RPBE on rescaled r2SCAN geometries run on Ni2Al3 in P-3m1, free-standing 1.4 nm thick (11-20) film, 7 atomic layers, 300 K, current along [1-100] (remark: not checked against measurements) finished: ballistic conductance per width = 10.6 G₀/nm, ballistic conductance per cross-sectional area = 0.579 ×10¹⁵ S/m², ratio to the bulk's ballistic conductance per area = 0.991, ratio to the bulk's conductivity (at the same constant relaxation time) = 0.680